PBE predicts that a sheet of SnTeSe (on the lattice of WTeSe) (remark: doubtful) has a work function of 4.40 eV.